DFT results

LDA run on TiNbAl (P6_3/mmc, no. 194), +3.6% [11-20]/[1-100] shear strain finished: mean density of states in a window of roughly ±0.2 eV centred on EF = 0.470 states/eV per atom, strain energy = 5.184 meV atom⁻¹, τ_shear = 2.825 GPa
HSE06 run on ScTiAg2 (Pmma, no. 51), at the lattice parameters of ScTiPt2 finished: mean density of states in a window of roughly ±0.2 eV centred on EF = 0.538 states/eV per atom
vdW-DF3-opt2 run on BaScNi2Si2 (P4mm) finished: mean density of states in a window of roughly ±0.2 eV centred on EF = 0.783 states/eV per atom
HSEsol run on AgSi (Immm, no. 71) finished: mean density of states in a window of roughly ±0.2 eV centred on EF = 0.235 states/eV per atom, average Fermi velocity = 7.883 10⁵ m/s
r2SCAN run on Ba2CuAg (R3m, no. 160) finished: mean density of states in a window of roughly ±0.2 eV centred on EF = 0.683 states/eV per atom, average Fermi velocity = 3.678 10⁵ m/s, Drude plasma energy ħω_p averaged over directions = 2.654 eV, in-plane Drude plasma frequency = 2.619 eV, Drude plasma energy ħω_p along the c axis = 2.722 eV, orientation-averaged ρλ product = 36.72 10⁻¹⁶ Ω m²
LDA run on Cu3Sn (Pm-3m, no. 221) finished: mean density of states in a window of roughly ±0.2 eV centred on EF = 0.271 states/eV per atom, average Fermi velocity = 11.24 10⁵ m/s
TM run on TiWMoSi6 (Fmm2, no. 42) finished: mean density of states in a window of roughly ±0.2 eV centred on EF = 0.315 states/eV per atom
HSE06 run on Hf4CN3 (P4/mmm, no. 123) finished: mean density of states in a window of roughly ±0.2 eV centred on EF = 0.227 states/eV per atom
r²SCAN+SOC run on WTiCN (R3m, no. 160), under an applied pressure of 7.5 GPa finished: mean density of states in a window of roughly ±0.2 eV centred on EF = 0.312 states/eV per atom
r2SCAN run on AlLaNi2As2 (P-3m1) finished: mean density of states in a window of roughly ±0.2 eV centred on EF = 0.107 states/eV per atom, in-plane Drude plasma frequency = 1.421 eV, Drude plasma energy ħω_p along the c axis = 1.855 eV, orientation-averaged ρλ product = 86.35 10⁻¹⁶ Ω m², ab-plane ρ × λ = 104.3 10⁻¹⁶ Ω m², ρλ along the c-axis = 64.21 10⁻¹⁶ Ω m²
PBEsol run on K2BaPtO4 (I-4m2, no. 119) finished: mean density of states in a window of roughly ±0.2 eV centred on EF = 1.372 states/eV per atom, modulus of rigidity (Hill average) = 27.24 GPa, E_Hill = 71.03 GPa, elastic stiffness coefficient c11 = 136.9 GPa, elastic stiffness coefficient c12 = 67.54 GPa, elastic stiffness coefficient c13 = 25.64 GPa
GFN1-xTB (tight binding) run on NbS2 (niobium disulfide) (R-3m, no. 166), under an applied pressure of 1.5 GPa finished: mean density of states in a window of roughly ±0.2 eV centred on EF = 1.047 states/eV per atom, average Fermi velocity = 2.091 10⁵ m/s
LDA run on Ag3ZnIn2 (P4/mmm, no. 123) finished: mean density of states in a window of roughly ±0.2 eV centred on EF = 0.272 states/eV per atom
LDA run on ZrCuGe2 (P4/nmm) finished: mean density of states in a window of roughly ±0.2 eV centred on EF = 0.412 states/eV per atom
PBEsol run on CaLaAuCu (Amm2, no. 38), at the lattice parameters of CaLaPdCu finished: mean density of states in a window of roughly ±0.2 eV centred on EF = 0.734 states/eV per atom, average Fermi velocity = 3.564 10⁵ m/s
PBEsol+SOC run on TiMnRhPb (F-43m, no. 216) finished: mean density of states in a window of roughly ±0.2 eV centred on EF = 0.443 states/eV per atom
PBEsol run on Cd3SnS4 (P4/mmm, no. 123), at the lattice parameters of Pb3SnS4 finished: mean density of states in a window of roughly ±0.2 eV centred on EF = 0.119 states/eV per atom
PBEsol run on Ca2HfZrSbP3 (Pm, no. 6), ε_biax = -1% in the (001) plane finished: mean density of states in a window of roughly ±0.2 eV centred on EF = 0.204 states/eV per atom, strain energy = 1.780 meV atom⁻¹, avg. in-plane stress (+ = tension) = -1.279 GPa
rVV10 run on LiGaSSe (R3m, no. 160) finished: mean density of states in a window of roughly ±0.2 eV centred on EF = 0.166 states/eV per atom
r2SCAN run on Ti3Pd5 (P4/mmm, no. 123) finished: mean density of states in a window of roughly ±0.2 eV centred on EF = 0.621 states/eV per atom
HSE06 run on Ta2Nb3CN4 (P3m1), on the lattice of Ta2W3CN4 finished: mean density of states in a window of roughly ±0.2 eV centred on EF = 0.184 states/eV per atom
HSE06 run on ScCoRhSi2 (I-4m2) finished: mean density of states in a window of roughly ±0.2 eV centred on EF = 0.284 states/eV per atom, modulus of rigidity (Hill average) = 101.1 GPa, E_Hill = 254.7 GPa, elastic stiffness coefficient c11 = 291.7 GPa, elastic stiffness coefficient c12 = 127.5 GPa, elastic stiffness coefficient c13 = 108.2 GPa
LDA run on LaYCuZn (F-43m), on the lattice of LaYAgZn finished: mean density of states in a window of roughly ±0.2 eV centred on EF = 1.006 states/eV per atom, average Fermi velocity = 3.166 10⁵ m/s
r²SCAN+SOC run on WTi3C4 (Amm2) finished: mean density of states in a window of roughly ±0.2 eV centred on EF = 0.401 states/eV per atom
vdW-DF3-opt1 run on Rh3Sn (Pm-3m, no. 221), at the lattice parameters of Ni3Sn finished: mean density of states in a window of roughly ±0.2 eV centred on EF = 0.785 states/eV per atom, average Fermi velocity = 4.081 10⁵ m/s
HSE12s run on TaHfV2N4 (Pmm2), on the lattice of TaNbV2N4 finished: mean density of states in a window of roughly ±0.2 eV centred on EF = 0.373 states/eV per atom
r²SCAN+SOC run on SrAg2PbS4 (I-42m, no. 121), uniaxial [100] strain of -0.75% finished: mean density of states in a window of roughly ±0.2 eV centred on EF = 0.550 states/eV per atom
r2SCAN run on HfNi4Au (F-43m) finished: mean density of states in a window of roughly ±0.2 eV centred on EF = 0.597 states/eV per atom
HSE06 run on Ta2W4Mo (R-3m, no. 166), uniaxial [0001] strain of +1.6% finished: mean density of states in a window of roughly ±0.2 eV centred on EF = 0.273 states/eV per atom, strain energy = 3.546 meV atom⁻¹, longitudinal stress in uniaxial tension (+) or compression (−) = 3.993 GPa
r2SCAN run on Heusler VFe2Si, under an applied pressure of 7.5 GPa finished: mean density of states in a window of roughly ±0.2 eV centred on EF = 0.788 states/eV per atom, average Fermi velocity = 1.686 10⁵ m/s, spin polarisation in the vicinity of the Fermi level = 88.48 %, highest spin magnetic moment among all atomic sites = 0.643 μB
vdW-DF-cx run on ScTi5 (P-62m, no. 189), at the lattice parameters of ScHf5 finished: mean density of states in a window of roughly ±0.2 eV centred on EF = 1.601 states/eV per atom
r2SCAN run on CuGePSe (R3m, no. 160) finished: mean density of states in a window of roughly ±0.2 eV centred on EF = 0.130 states/eV per atom